First-principles data

When Mo6Co7 (space group R-3m) is calculated with PBEsol, the E_form is -0.07 eV atom⁻¹.

When Cu2ZnSnSe2S2 (space group Fmm2) is calculated with r2SCAN, the E_form is -0.52 eV atom⁻¹.

We ran r2SCAN on NdBi2O4Cl (space group P4/mmm) and found that its E_form is -2.17 eV atom⁻¹.

We ran PBEsol on Ba16O15S (space group Im-3m) and found that its E_form is -2.54 eV atom⁻¹.

We ran r2SCAN+U on Mg2Mn(PO4)2 (space group P21/c) and found that its E_form is -2.77 eV atom⁻¹.

When fluorite-type cobalt disilicide is calculated with r2SCAN+rVV10, the E_form is -0.42 eV atom⁻¹. In the lab, it shows a formation enthalpy of -24.6 kcal/mol (298 K).

We ran HSE06+D3 on NaBiGeTe3 (space group P3m1) and found that its E_form is -0.42 eV atom⁻¹.

We ran HSE06 on BaGeMoO6 (space group Fddd) and found that its E_form is -2.15 eV atom⁻¹.